| compound | symmetry | system | functional | remark | result |
|---|---|---|---|---|---|
| Ti4Cr3Mn5 | No. 38 | (001) surface, terminated by Mn over 2 Ti | DFT-r2SCAN | - | electron work function 4.13 eV |
| MgCd7Te8 | No. 216 | neutral vacant Te site, 16e site (0.62, 0.62, 0.62), under Te-rich conditions | r2SCAN+rVV10 | - | ΔEf without atomic relaxation 3.84 eV; change in net magnetic moment 0.0 μ_B |
| α-titanium aluminium carbide 312 | - | (10-12) surface, terminated by a half layer of Al2C2 over Ti | DFT-r2SCAN | - | surface energy 2.63 J/m^2 |
| HfZrO4 | Pc | W on Hf's site, an ordered alloy | DFT-r2SCAN | some electrons of W_Hf(-6) may be the host's own; W_Hf(-6) may not be converged; the host may rearrange around W_Hf(-6) | metastable transition level ε(-5/-6) measured from the VBM 4.67 eV |
| As5Te7I | No. 8 | (10-1) surface, terminated by I over Te, from the bulk band edges | DFT-HSE06 | - | ionisation energy 4.94 eV |
| Mg2AsN3 | No. 36 | vanadium replacing Mg, assuming phase equilibrium with the bulk decomposition products | r2SCAN with HSE06 band edges | - | energy of defect formation with the Fermi level at the gap centre 2.56 eV |
| Co2Mn0.5Nb0.5Ga | No. 225 | random solid solution | DFT-r2SCAN | - | volume 12.2 Å³ per atom |
| ZnTe | - | Ge migration by the interstitial mechanism, zinc-blende, charge 0 | RPA+ on r2SCAN's orbitals | The lowest form's or the saddle's largest moves, in the smaller cell and then in HSE06, add up to over 0.8 Å, so HSE06's value is less sure; this method missed its lab check | migration barrier in all three dimensions 0.45 eV |
| Zn4Se3S | No. 160 | Li replacing Zn, Wyckoff position 3a at (0, 0, 0.74), chemical potentials most favourable to the defect | r2SCAN with HSE06 band edges | - | ΔEf(q = 0) with the Fermi energy at the VBM 0.86 eV; ΔEf(q = -1) with the Fermi energy at the VBM 0.97 eV |
| NiSi3P4 | I-42m | (110) surface, ending in Si2P2 over NiSiP2 | DFT-r2SCAN | - | electron work function 4.63 eV |
| Sr2GaSiP | No. 11 | vacant Ga site, at the allowed chemical potentials that minimize its formation energy | r2SCAN+rVV10 with HSE06 band edges | - | energy of defect formation with the Fermi level at the gap centre 0.49 eV |
| Na2ZrCl6 (sodium hexachlorozirconate(IV)) | No. 148 | - | DFT-HSE06 | - | calculated electronic band gap of a single layer 5.22 eV |
| RbBF4 | Pnma | (100) surface, ending in Rb over F | DFT-r2SCAN | - | surface energy 0.25 J/m^2 |
| MnAlGe | Pnma | (210) surface, ending in MnAlGe over MnAlGe | DFT-r2SCAN | - | magnetic moment within the atomic spheres of the uppermost Mn atoms 3.63 μ_B |
| CsCdAuS2 | Cmme | (241) surface, ending in S over Cs, from the bulk band edges | r2SCAN+rVV10 | - | conduction band minimum below the vacuum level 2.26 eV |
| Bi3Al5O12 | No. 230 | H at an interstitial site | r2SCAN with HSE06 band edges | - | transition level ε(+1/-1) measured from the VBM 2.88 eV; transition level ε(+1/-1) measured down from the CBM 1.49 eV |
| SrPt5 | P6/mmm | (10-10) surface, ending in half a plane of SrPt over Pt | DFT-r2SCAN | - | vertical relaxation of surface strontium (negative towards the centre of the slab) -0.33 Å; vertical relaxation of surface platinum (negative towards the centre of the slab) -0.15 Å |
| wurtzite AlN | P63mc | Ga on Al's site next to Ge on Al's site | DFT-HSE06 | - | metastable transition level ε(+1/0) measured from the VBM 5.22 eV; metastable transition level ε(+1/0) measured down from the CBM 0.38 eV; metastable transition level ε(0/-1) measured from the VBM 4.32 eV; metastable transition level ε(0/-1) measured down from the CBM 1.28 eV |
| Zn2SnSe4 | I-4 | N on Se's site | r2SCAN+rVV10 with HSE06 band edges | further charges may be stable | zero-phonon line energy E_ZPL for capture of an electron by the defect with charge 0 1.07 eV; E_rel (e⁻ capture at q = 0) 0.33 eV; average vibrational quantum for electron capture by a centre of charge 0 29 meV; lower bound on the HR factor for electron capture at charge 0 11.4; classical barrier for nonradiative electron capture in the 0 charge state 0.42 eV; photoluminescence peak energy for radiative recombination of a conduction-band electron with the defect in charge state 0 0.74 eV |
| Zn2Ge2As3P | C2 | V on Zn's site | r2SCAN with HSE06 band edges | - | transition level ε(+1/0) measured from the VBM 0.74 eV; transition level ε(+1/0) measured down from the CBM 0.61 eV |
| Sr2P2S6 | P21/c | Sr vacancy, in the growth that favours it most | r2SCAN with HSE06 band edges | further charges may be stable | energy of defect formation with the Fermi level at the gap centre 0.01 eV |
| kotoite (trimagnesium diborate) | - | Ge replacing B | r2SCAN with HSE06 band edges | - | transition level ε(+1/-1) measured from the VBM 4.71 eV; transition level ε(+1/-1) measured down from the CBM 2.56 eV |
| alpha-trizinc diphosphate | No. 15 | (11-2) surface, terminated by Zn over ZnO2 | DFT-r2SCAN | - | vertical relaxation of surface zinc (negative towards the centre of the slab) -0.60 Å |
| Zr3Ge0.5As0.5 | No. 86 | random solid solution | DFT-r2SCAN | - | volume 20.9 Å³ per atom |